DFT results

- TaW2 in P-3c1: r2SCAN meta-GGA net magnetization 0.00 μB per atom